formula	space group	case	theory	remark	average DOS within approximately ±0.2 eV of the Fermi level [states/eV per atom]
orthorhombic Au3Ag2In2Sn2	Imm2	(100) plane strained biaxially by -0.75%	PW91	-	0.357
monoclinic SnPbSi	Cm	-	DFT-PBEsol	-	0.135
L11 NiCu	R-3m	at 1.5 GPa	DFT-PBEsol	doubtful	0.845
MgLuIn3Tl3	P-4m2	+1% biaxial strain in the (001) plane	DFT (r2SCAN)	-	0.499